DFT results

SrHfPt [P4/nmm] | DFT-r2SCAN | theoretical band gap including spin-orbit coupling 0.00 eV
Hf2AgIn3 [P4/mmm] | DFT-r2SCAN | theoretical band gap including spin-orbit coupling 0.00 eV
Sr2GaSbP [P21/m] | DFT-HSE06 | theoretical band gap including spin-orbit coupling 0.00 eV
tetragonal Hf2Ru3Ga [P4/mmm, tetragonal] | DFT-r2SCAN | theoretical band gap including spin-orbit coupling 0.00 eV
cubic MnIrZn2 [Fm-3m, cubic] | DFT-r2SCAN | theoretical band gap including spin-orbit coupling 0.00 eV
monoclinic Sr2BiCmO6 [P2_1/c, monoclinic] | DFT-r2SCAN | theoretical band gap including spin-orbit coupling 0.89 eV
Ag6InBi [Pmm2] | DFT-r2SCAN | theoretical band gap including spin-orbit coupling 0.00 eV
Sr2AgAuBi2 [P-6m2] | DFT-HSE06 | theoretical band gap including spin-orbit coupling 0.00 eV
tetragonal Sr2CrPt4Ga3 [P-4m2, tetragonal] | DFT-r2SCAN | theoretical band gap including spin-orbit coupling 0.00 eV
Ca2PdSb2 [C2/m] | DFT-HSE06 | theoretical band gap including spin-orbit coupling 0.00 eV
monoclinic TiMo2Te6 [C2/m, monoclinic] | DFT-HSE06 | theoretical band gap including spin-orbit coupling 0.00 eV
tetragonal Sr2Pt4ZnGa3 [P-4m2, tetragonal] | DFT-r2SCAN | theoretical band gap including spin-orbit coupling 0.00 eV
tetragonal Hf2RuGa2 [P4/mbm, tetragonal] | DFT-r2SCAN | theoretical band gap including spin-orbit coupling 0.00 eV
tetragonal Sr2CuAu4Al3 [P-4m2, tetragonal] | DFT-r2SCAN | theoretical band gap including spin-orbit coupling 0.00 eV
rhombohedral Rb4KTl3Br8 [R-3m, rhombohedral] | DFT-HSE06 | theoretical band gap including spin-orbit coupling 4.15 eV
Ba2MgPtAu [P4/nmm] | DFT-r2SCAN | theoretical band gap including spin-orbit coupling 0.00 eV
tetragonal HfTa2Nb3 [P4/mmm, tetragonal] | DFT-r2SCAN | theoretical band gap including spin-orbit coupling 0.00 eV
tetragonal ScHf2In3 [P4/mmm, tetragonal] | DFT-r2SCAN | theoretical band gap including spin-orbit coupling 0.00 eV
orthorhombic La2Pd3Sn5 [Ibam, orthorhombic] | DFT-r2SCAN | theoretical band gap including spin-orbit coupling 0.00 eV
tetragonal Y5Mg4Au [P4/mmm, tetragonal] | DFT-r2SCAN | theoretical band gap including spin-orbit coupling 0.00 eV
orthorhombic NbIr6Al5 [Immm, orthorhombic] | DFT-r2SCAN | theoretical band gap including spin-orbit coupling 0.00 eV
tetragonal LaCuSbO [P4/nmm, tetragonal] | DFT-HSE06 | theoretical band gap including spin-orbit coupling 0.00 eV
rhombohedral MgHfSn2 [R-3m, rhombohedral] | DFT-r2SCAN | theoretical band gap including spin-orbit coupling 0.00 eV
orthorhombic Pb2GeSbS5 [Cmc2_1, orthorhombic] | r²SCAN+rVV10 | theoretical band gap including spin-orbit coupling 0.00 eV